Computed values

Calculations on PbTa₂S₂ (No. 164) with r2SCAN+rVV10 yield a volume of 21 Å³ per atom.
With DFT-r2SCAN, we obtain for Ca₂VCo₂Ge₅ (No. 72) (non-spin-polarized) a computed band gap of 0.0 eV.